Computed values

| formula | case | functional | remark | result |
|---|---|---|---|---|
| interstitial oxygen near the interface between HfO2 and Si(001) | 0.7 Å into the Si from interface 1, the upper (001) face of Si against HfO2, bonded to 2 Hf + 1 Si at charge 0, bonded to 3 Hf at charge -2, Fermi level at the VBM of Si, against O2 molecules | HISS | one site in one model; includes a wider rearrangement of the stack; not converged with the cell's size; its depth differs with its charge; not checked against measurements | formation energy for a defect charge of -2 -0.60 eV |
| Al(iPr-amd)I adsorbed on Al-terminated Ni2Al3(10-11) | iPr-amd: N,N'-diisopropylacetamidinate | rev-vdW-DF2 | this method missed its lab check; some starts fell apart, so it may be short-lived | formation energy referenced to solid Al and gas-phase CH4, NH3, HI and H2 2.56 eV |
| cyclo-C(CH2CH3)(O)CHCCCH adsorption structure on Ir(100) | - | RPBE//rev-vdW-DF2 | the same calculation in rev-vdW-DF2 missed its lab check | reaction energy to form it from the gases CH4, H2O and H2 9.16 eV |
| atomic H adsorbed on Al/Rh-terminated RhAl(110) precovered with 8.9 CH3 per nm² | slab cell with a surface area of 1.01 nm² | RPBE//rev-vdW-DF2 | the same calculation in rev-vdW-DF2 missed its lab check on clean surfaces | formation energy relative to H2(g) 0.03 eV; E_ads − E_ads(clean surface), positive if weaker 0.39 eV |
| Rh(CH2CHCH2)2 adsorbate on Rh(100) | - | r²SCAN+rVV10//rev-vdW-DF2 | the same calculation in rev-vdW-DF2 missed its lab check | formation energy, ΔE_form, using solid Rh, CH4 gas and H2 gas as references 4.12 eV |
| SiH2CH3 on Si-terminated tetragonal MoSi2(112) with 16.9 preadsorbed F atoms per nm² | slab cell with a surface area of 1.24 nm² | optB88-vdW//rev-vdW-DF2 | the same calculation in rev-vdW-DF2 missed its lab check on clean surfaces; the surface itself rearranges; the layer rearranges into a higher form than its reference, and a lower one may exist; an adsorbed state may be short-lived; the layer has a lower arrangement that the search missed; may include a further rebuilding of the surface | reaction energy to form it from the gases CH4, SiH4 and H2 0.43 eV; E_ads − E_ads(clean surface), positive if weaker 1.09 eV |
| H atom in an interstitial position near the boundary between orthorhombic HfO2(100) and amorphous Al2O3 | 0.2 Å into the amorphous Al2O3 from interface 1, bonded to 1 O at charge +1, bonded to 2 Al at charge -1, Fermi level at the VBM of orthorhombic HfO2, against H2 molecules | r²SCAN | one site in one model; not checked against measurements | formation energy for a defect charge of +1 -2.25 eV |
| near-interfacial H_i defect in an a-La2O3/a-SiO2 stack | in a-La2O3 4.0 Å from interface 1, nearest neighbours 1 La + 1 O when q = +1, 3 La when q = -1, E_F set at the a-La2O3 valence-band edge, reference H2 molecules | r²SCAN | one site in one model; not checked against measurements | formation energy for a defect charge of +1 -2.60 eV |
| CH3O on PF3-precovered Mo(110) (3.6 PF3/nm²) | slab cell with a surface area of 1.12 nm² | RPBE//rev-vdW-DF2 | the same calculation in rev-vdW-DF2 missed its lab check on clean surfaces | reaction energy to form it from the gases CH4, H2O and H2 0.19 eV; E_ads − E_ads(clean surface), positive if weaker -0.12 eV |
| interstitial H near the β-Ga2O3(-201)/a-Al2O3 interface | 0.2 Å into the β-Ga2O3 from interface 1, bonded to 1 O at charge +1, bonded to 3 Al at charge -1, Fermi level at the VBM of β-Ga2O3, against H2 molecules | r²SCAN | one site in one model; not checked against measurements | formation energy for a defect charge of +1 -2.23 eV; formation energy for a defect charge of 0 2.63 eV; formation energy for a defect charge of -1 4.63 eV |
| CH3C(CH)O on the (001) face of Al/Cu-terminated η2-CuAl in the b < c < a setting | - | optB88-vdW//rev-vdW-DF2 | the same calculation in rev-vdW-DF2 missed its lab check | reaction energy to form it from the gases CH4, H2O and H2 1.42 eV |
| interstitial C near the interface of SiO2 on the polar faces of 4H-SiC (model 3) | 0.6 Å into the amorphous SiO2 from interface 2, the C face, (000-1), of 4H-SiC against SiO2, bonded to 1 C + 1 O at charge +2, bonded to 1 C + 1 H + 2 Si at charge -2, Fermi level at the VBM of 4H-SiC, against graphite | r²SCAN | one site in one model; includes a wider rearrangement of the stack; the defect moves or rebonds away from this site; not converged with the cell's size; not checked against measurements | formation energy for a defect charge of +1 2.31 eV |
| near-interface H interstitial at SiO2 on GaN(1-100) | 3.3 Å into the amorphous SiO2 from interface 1, bonded to 1 O at charge +1, bonded to 1 Si at charge -1, Fermi level at the VBM of GaN, against H2 molecules | r²SCAN | one site in one model; not checked against measurements | formation energy for a defect charge of 0 2.33 eV; formation energy for a defect charge of -1 3.32 eV |
| OH on Si-terminated IrSi(011) (cell axes b < a < c) pre-covered with 15.3 Si/nm² | slab cell with a surface area of 1.57 nm² | r²SCAN+rVV10//rev-vdW-DF2 | the same calculation in rev-vdW-DF2 missed its lab check on clean surfaces; the layer is metastable | formation energy relative to H2O(g) and H2(g) -1.64 eV; E_ads − E_ads(clean surface), positive if weaker -0.22 eV |
| CF2C(O)CHC(CF3)O on the (101) face of Al/Cu-terminated θ-CuAl2 | - | optB88-vdW//rev-vdW-DF2 | the same calculation in rev-vdW-DF2 missed its lab check | ΔE_form (ref. H2O(g), CH4(g), HF(g), H2(g)) 7.38 eV |
| near-interface O interstitial at Al2O3 on GaN(0001) | 5.4 Å into the GaN from interface 2, the N face, (000-1), of GaN against Al2O3, bonded to 4 Ga at charge +2, bonded to 2 Ga + 1 N at charge 0, Fermi level at the VBM of GaN, against O2 molecules | HISS | one site in one model; includes a wider rearrangement of the stack; the defect moves or rebonds away from this site; not checked against measurements | formation energy for a defect charge of +2 -2.10 eV; formation energy for a defect charge of +1 -0.35 eV |
| H adatom on Si-terminated NiSi2(111) at an Si precoverage of 13.0 nm⁻² | slab cell with a surface area of 1.15 nm² | r²SCAN+rVV10//rev-vdW-DF2 | the same calculation in rev-vdW-DF2 missed its lab check on clean surfaces | formation energy relative to H2(g) -0.36 eV; E_ads − E_ads(clean surface), positive if weaker 0.05 eV |
| CH2 on Cp-precovered Ru(0001) (1.9 Cp/nm²) | slab cell with a surface area of 1.59 nm² | optB88-vdW//rev-vdW-DF2 | the same calculation in rev-vdW-DF2 missed its lab check on clean surfaces | formation energy relative to CH4(g) and H2(g) 0.60 eV |
| Ni(tmeda) adsorbed on Ni/Si-terminated NiSi(010) (axes b < a < c) | tmeda: tetramethylethylenediamine | rev-vdW-DF2 | this method missed its lab check | energy of formation from Ni(s), CH4(g), NH3(g) and H2(g) 3.47 eV |
| CHOH adsorbed on Al-terminated D023-ZrAl3(110) | - | rev-vdW-DF2 | this method missed its lab check | reaction energy to form it from the gases CH4, H2O and H2 1.61 eV |
| an In vacancy near the interface of pseudomorphic In0.5Ga0.5As on InP(001) | 3.7 Å into the InP from interface 1, at a site bonded to 4 P, Fermi level at the VBM of In0.5Ga0.5As, against tetragonal In | HISS | one site in one model; a hybrid's energy for a metal is a doubtful reference; not checked against measurements | formation energy for a defect charge of -2 5.74 eV; formation energy for a defect charge of -3 6.49 eV |
| an interstitial O2 molecule in amorphous Ga-Zn oxide (Ga:Zn = 5:1) | at a site beside a void where it rests at charge 0 as a triplet O2 molecule, with O bonded to no metal, and O bonded to no metal, Fermi level at the conduction band minimum, against O2 gas | HSE06 (relaxed in HSE06) | a learned potential made the glass; not checked against measurements, and a related check on crystals missed; without dispersion; one site in one model | energy of formation for charge state 0 1.19 eV; energy of formation for charge state -2 -0.92 eV |
| V_Si near the interface of Hf0.5Zr0.5O2-capped SiO2 on Si(001) | 7.2 Å deep on the Si side of interface 1, upper Si(001)/SiO2, 4-fold Si-bonded site, Fermi level at the valence-band maximum of Si, relative to Si | HSE06 | one site in one model; not checked against measurements | formation energy for a defect charge of -2 5.67 eV |
| interstitial Si near the interface of SiO2 on Si(001) (model 3) | 1.0 Å into the amorphous SiO2 from interface 1, bonded to 3 O at charge +2, bonded to 1 H + 3 Si at charge 0, Fermi level at the VBM of Si, against Si | r²SCAN | one site in one model; the defect moves or rebonds away from this site; not checked against measurements | formation energy for a defect charge of +1 2.49 eV |